1. CsClF (I4/mmm), window: 120 400: perturbation theory for the Raman spectrum (r2SCAN, on rev-vdW-DF2's modes) Raman scattering efficiency of the strongest peak in the 120–400 cm⁻¹ range 823.1 10⁻⁹ per cm and steradian, combined scattering efficiency of all Raman peaks from 120 to 400 cm⁻¹ (longitudinal optical phonons omitted) 1730.9 10⁻⁹ per cm and steradian, contribution of the strongest Raman mode between 120 and 400 cm⁻¹ to the total peak area above 50 cm⁻¹ (without longitudinal optical modes) 47 %